First-principles data

cubic Zn4S3Se in P-43m, #215 by Stillinger-Weber (force field) → volume 20.8 Å³ per atom